formula  case  theory  remark  vertical level above valence band of GaN (charge +1 to 0) [eV]  relaxation energy after the vertical transition (charge +1 to 0) [eV]  vertical level above valence band of GaN (charge 0 to +1) [eV]  relaxation energy after the vertical transition (charge 0 to +1) [eV]  mass-weighted displacement ΔQ between the charge states (+1/0) [amu^½ Å]
gallium vacancy near the heterointerface of pseudomorphic Al₀.₂₅Ga₀.₇₅N grown on GaN(0001)  depth 1.0 Å in GaN, interface 1 = Ga-polar (0001) GaN meeting Al₀.₂₅Ga₀.₇₅N, 4 N nearest neighbours  HSE06  one site in one model; a metastable level; a broken-symmetry spin state; this method missed its lab check  1.06  0.36  0.29  0.41  1.6